Simulation summary

optPBE-vdW predicts that Sn$_4$SeS$_5$ in Pm has a computed band gap of 0.00 eV. r2SCAN+D4+SOC gives RbMgH$_2$F in P4/mmm (uniaxial strain ∥ [110]: +0.75%) an energy relative to the unstrained cell of 0.208 meV/atom and a uniaxial stress, positive in tension of 0.652 GPa. DFT-PBEsol gives InSiP in R3m an energy of formation of -0.08 eV/atom. r2SCAN+SOC predicts that Zr$_2$P$_2$O in C2/m has a volume of 18.9 Å³/atom. PBEsol on HSE06 bands + spin-orbit coupling predicts that ScIn$_2$AlN$_4$ in Cmmm (uniaxial strain ∥ [001]: -1%) has an electron mobility at 300 K (mean over directions) of 714.5 cm²/(V s), an electron mobility at 300 K (along the stress) of 740.0 cm²/(V s), an electron mobility at 300 K (across the stress, on average) of 701.8 cm²/(V s), a hole mobility at 300 K (mean over directions) of 70.15 cm²/(V s), a hole mobility at 300 K (along the stress) of 69.69 cm²/(V s) and a hole mobility at 300 K (across the stress, on average) of 70.38 cm²/(V s). DFT (LDA) predicts that chalcopyrite-type LiPN$_2$ has a computed band gap of 3.56 eV. BEEF-vdW predicts that Ta$_2$Pd in I4/mmm has a volume of 17.2 Å³/atom. OFR2 predicts that TaMo4 in R-3m has a volume of 15.8 Å³/atom. optB88-vdW predicts that Ga4AlN5 in R3m has a computed band gap of 2.05 eV. In the lab, Al0.2Ga0.8N (alloy, P63mc) shows an optical gap of 3.88 eV (film, 298 K, n-type, on sapphire, transmission cut-off near 320 nm, optical transmission). DFT-r2SCAN predicts that PbSnSSe in P2/m ((010)-plane biaxial strain: +0.8%) has a lowest optical phonon at the zone centre (negative if imaginary) of -93.61 cm⁻¹. HSEsol+SOC predicts that SrCaZrPbO6 in R3, #146 (-1.6% uniaxial strain along [1-100]) has a computed band gap of 3.91 eV. HSEsol+SOC predicts that Ca2PdZn3 in R-3m has a computed band gap of 0.00 eV.